DFT results

Q: What does BEEF-vdW on rev-vdW-DF2 geometries give for an ordered monolayer of C6H6O (R-OH → RO* + H*, R = phenyl, H* on a surface anion) on bare tetragonal SrTiO3(001), SrO-ended (2.2 molecules per nm², 2 per cell) (remark: not checked against measurements)?
A: The ΔE_rxn per molecule (vs uncoated surface + gas, negative if favourable) is -1.86 eV.

Task: estimate the HSE06 on r2SCAN geometries result for an O atom (bonded to 2 In and 2 Ga; 3.35 Å from the defect) at an O vacancy (charge +2; the missing O was bonded to 2 Ga and 1 Zn; nearest metals Ga at 1.9 Å, Zn at 2.1 Å, Ga at 2.6 Å, Ga at 3.2 Å and Zn at 3.3 Å) in amorphous In-Ga-Zn oxide (In:Ga:Zn = 1:3:2) (remark: such values missed their lab check; a learned potential made the glass).
Answer: oxygen-17 quadrupolar coupling C_Q 3.60 MHz